Computed values

According to r2SCAN+D3(BJ), GaRbC2O6 (R-3, No. 148) has a ΔHf of -1.80 eV/atom.
At the LDA level, In3NiPd (P3m1, No. 156) shows a ΔHf of -0.37 eV/atom.
At the HSE06 level, Sc2Pd4ZnGa (P4/mmm) (remark: doubtful: it includes the strain energy of another functional's geometry) shows a ΔHf of -0.99 eV/atom.
At the r2SCAN level, TiZrC (Pmmn, No. 59) shows a ΔHf of -0.74 eV/atom.
At the r2SCAN+SOC level, LaZr2N3 (I4/mmm) shows a ΔHf of -1.61 eV/atom.
According to r2SCAN, Sn3Pt4Ti4Si (Amm2, No. 38) has a ΔHf of -0.96 eV/atom.
At the HSE06 level, SnKH (Ama2, No. 40) shows a ΔHf of -0.18 eV/atom.
At the r2SCAN+rVV10 level, TiNb3Ta4 (P4/mmm, No. 123) (remark: doubtful: it includes the strain energy of another functional's geometry) shows a ΔHf of 0.03 eV/atom.